| formula | symmetry | case | method | remark | result |
|---|---|---|---|---|---|
| V_O+NH near the interface of amorphous SiO2 on amorphous InGaZnO4 | - | depth in a-SiO2 = 0.3 Å, relative to interface 1 | hybrid DFT (HSE06) | one site in one model; the passivant doesn't stay bonded at the defect | net spin magnetic moment in charge state +2 0.00 Bohr magnetons |
| Ge(111) terminated with one H per outermost Ge atom | - | etch step (*Ge)3Ge(OCH3) + HF(g) → (*Ge)2GeF(OCH3) + *GeH (HF breaking the Ge-Ge back bond), cell area 1.25 nm² | rev-vdW-DF2//r2SCAN+rVV10 | not checked against measurements | E_ads of the reactant prior to reaction (more negative = stronger binding) -0.54 eV; energy change from the separated reactants to the product 0.38 eV |
| molybdenum | Im-3m | brittle cleavage along a (100) sheet of P solutes occupying Mo lattice sites, phosphorus sheet concentration 2.52/nm², equivalent to 1 in every 4 primitive planar cells, neutral supercell, split at an interlayer distance of 1.58 Å | DFT (r2SCAN) | r2SCAN probably overstates the clean faces' magnetism | tensile stress across the cleavage plane when rigidly opened by 2.2 Å 10.7 GPa |
| •Si≡O_3 centre near the Si(001)/SiO2 interface (model 4) | - | 3.3 Å into the amorphous SiO2 from interface 1, total charge 0, reaction: Si• + H2O → Si-OH + H | r2SCAN + harmonic transition-state theory | one path at one site in one model; the bonds that change differ from those named; a higher saddle may be missing; only one step of a longer route, starting from an intermediate; only H's modes are counted; no tunnelling; not checked against measurements | deuterium kinetic isotope effect (kH/kD) for the backward reaction at 125 °C 1.4; deuterium kinetic isotope effect (kH/kD) for the backward reaction at 400 °C 1.4 |
| reaction of adsorbed Al(N(CH3)2)2 with adsorbed RuCl2(CO)3 to give adsorbed Al(N(CH3)2)2Cl and RuCl(CO)3 on the Al/Ru-terminated (110) surface of RuAl | - | - | r2SCAN+rVV10//rev-vdW-DF2 | the same calculation in rev-vdW-DF2 missed its lab check; the barrier may be too low, as DFT didn't follow the whole path; the slab's lower magnetic state isn't used | barrier height from the separately adsorbed reactants 0.43 eV |
| O2_i molecule in a-In-Ga-Zn-O at an In:Ga:Zn atomic ratio of 2:1:2 | - | mean for sites next to voids, Fermi energy at the conduction band edge, with respect to gaseous O2 | HISS | a learned potential made the glass; not checked against measurements, and a related check on crystals missed; without dispersion | energy required to form the defect in charge state -2 -0.71 eV |
| cubic Y2O3 | Ia-3 | Ti migration by the interstitial mechanism, path: the lowest for long-range travel, charge +2 | DFT (r2SCAN) | the supercell may bias an open shell's anisotropy; not checked against measurements | strain derivative of the migration barrier for biaxial strain in the (001) plane (tensile positive), minimum over orientations -92 meV/%; maximum ∂Em/∂ε_biax over orientations, (001) plane, tensile strain positive 18 meV/%; lower limit over orientations of the slope of hopping barrier versus tensile strain, uniaxial loading along [110] -97 meV/%; largest (most positive) strain coefficient of the migration energy among orientations, under uniaxial tension along [110] 65 meV/% |
| free-standing (110) slab of polar orthorhombic (Pca21) ZrO2 with 8 cation layers | - | 37 Å² surface cell with 1 × (3 O removed, 2 N substituted in) on each side, polar along [001] | one-shot HSE06 on r2SCAN+rVV10 orbitals and geometries | not checked against measurements; the k-mesh can miss a band edge | E_vac − E_CBM(bulk) averaged over both faces 0.70 eV |
| homogeneous gas-phase protolytic reaction between TaCl4F and HF producing TaCl3F2 and HCl | - | - | transition-state theory with Eckart tunneling on PBE0-D3(BJ)//ωB97X-D3(BJ) | the same calculation in ωB97M-V missed its lab check on rates; overstated, as the saddle lies below the reactants | log10 k at 100 °C (high-pressure limit, k in cm³ molecule⁻¹ s⁻¹) -12.5; log10 k at 200 °C (high-pressure limit, k in cm³ molecule⁻¹ s⁻¹) -12.6; log10 k at 300 °C (high-pressure limit, k in cm³ molecule⁻¹ s⁻¹) -12.6; log10 k at 400 °C (high-pressure limit, k in cm³ molecule⁻¹ s⁻¹) -12.5 |
| bare, distorted (100) surface of cubic TaN | - | Cl atom (bonded to Si, and to Ta of the surface; one of 3 alike) of intact adsorbed SiCl4, surface coverage 0.65 nm⁻² | r2SCAN on r2SCAN+rVV10 geometries | the thin slab distorts; the surface is metastable, as it has a lower form; partly dissociated, with a bond stretched by over 18%; at best metastable, as a reacted form is lower | Cl Bader charge (ground state) -0.68 e; Q_Bader of Cl (final state, incl. core-hole charge) -0.05 e; extra electrons in the adsorbate's Bader volumes with the core hole relative to the ground state (overestimate of charge transfer) 0.49; range of initial-state Cl 2p3/2 core-level shifts among like atoms (max − min) 0.42 eV |
| AlN(0001), with NH2 on three in four of the top Al atoms and NH3 on the rest | - | recoil ejection of Al(NH3) from the surface, kick along the outward normal to the group Al(NH3) as a whole, which has 3 Al-N bonds to the surface and whose Al lies 2.54 Å below the highest atom, 1.00 nm² cell at 0 K, one trajectory after a recoil of 23.66 eV, the departing fragment being the kicked atoms with any ligands that hung on them, less any that have broken away | r2SCAN molecular dynamics | - | highest inward force on the departing fragment 6.89 eV/Å; rise of the departing fragment at the peak restoring force 1.04 Å |
| the gas-phase dissociative electron attachment e⁻ + LaH(iPr)2 → LaH(iPr)⁻ (rearranged) + iPr | - | - | r2SCAN-D4//ωB97X-D3(BJ) | not checked against measurements | 0 K thermochemical limit for the reaction 1.71 eV |
| vacancy-compensated Ga-doped Hf0.25Zr0.75O2 (monoclinic, P21/c) with 12.5% Ga on cation sites and 3.12% vacancies on O sites | - | no applied stress, one SQS realization with cell contents Zr21Hf7Ga4O62 | hybrid DFT (HSE06) | not checked against measurements | calculated electronic band gap (counting any defect levels) 5.39 eV |
| OH-terminated 4H-SiC(0001) with one OH per surface Si | - | reaction O-H* + ZnEt2 → O-ZnEt* + C2H6 (first ligand exchange), simulation cell of area 0.98 nm² | HSE06-D3(BJ)//r2SCAN+rVV10 | not checked against measurements; on the hexagonally stacked one of this polytype's two terraces | E(pre-reaction complex) − E(surface) − E(gas-phase reactant) -0.54 eV; E_rxn (non-interacting reactants to non-interacting products) -1.78 eV; energy of the adsorbed products relative to the separated reactants, prior to desorption -2.04 eV; desorption energy of the gas-phase product 0.26 eV |
| a-Al2O3/a-InGaZnO4 stack | - | O atom (bonded to 1 H at 0.96 Å, 1 Zn at 2.01 Å and 2 In at 2.21 to 2.46 Å; bonded to the added H; 2.0 Å into the amorphous InGaZnO4 from the interface) at an O vacancy with added H (charge +3; 1.6 Å into the amorphous InGaZnO4 from the interface) in a stack | PBEsol ΔSCF on HSE06 geometries | atoms' shifts narrowly missed their lab check; one small model of the interface; includes a wider rearrangement of the stack; an unsure alignment; atoms move off their sites; the passivant doesn't stay bonded at the defect | O 1s chemical shift relative to the same atom in the absence of the defect 2.95 eV; initial-state component of the O 1s CLS vs. the same atom in the defect-free cell 2.33 eV; final-state component of the O 1s CLS vs. the same atom in the defect-free cell 0.62 eV |
| interstitial oxygen near the 4H-SiC(11-20)/SiO2 interface | - | 0.8 Å into amorphous SiO2 from interface 1, bonded to 2 Si at charge 0 and to 2 Si at charge -2, EF at the VBM of 4H-SiC, relative to O2 molecules | HISS | one site in one model; the defect moves or rebonds away from this site; not checked against measurements | formation energy of the 0 charge state -1.24 eV |